r²SCAN+rVV10 with HSE06 band edges predicts that P63/mmc Co(10-10) on P4/nmm LaOF(001), fit 3 (remark: this method failed a lab check: a barrier's change between two metals on one substrate) has an E_c − E_F at the interface of 3.45 eV and an E_F − E_v at the interface of 2.95 eV. r²SCAN with HSE06 band edges predicts that the HfB2/Si(100) interface (remark: this method failed a lab check: a barrier's change between two nitrides or other such compounds on Si or Ge) has an E_c − E_F at the interface of 0.432 eV and an E_F − E_v at the interface of 0.687 eV.